Simulation summary

formula & case & method & remark & A(¹¹⁹Sn) principal value (smallest in magnitude) [MHz] & intermediate-magnitude principal value of the ¹¹⁹Sn hyperfine tensor [MHz] & principal ¹¹⁹Sn hyperfine coupling constant of largest magnitude [MHz] \\
\hline
rutile SnO$_{2}$ & In–In complex (In$_{\mathrm{Sn}}$–In$_{\mathrm{Sn}}$), charge +1, spin 3/2, about C1 symmetry, nucleus: Sn with 6 O at 2.01 to 2.16 Å, 5.17 Å from the atom with the most spin & HSE06 & a lower, rearranged state exists; a state with opposed spins is lower; the ground state is unsure; the isotropic part lacks core polarization & 36.7 & 39.0 & 43.7 \\